Simulation summary

Calculations on Mg₂TeSe in P4/mmm with RPA@r2SCAN yield an energy of mixing from MgSe and MgTe in the Fm-3m structure of 59.78 meV/atom.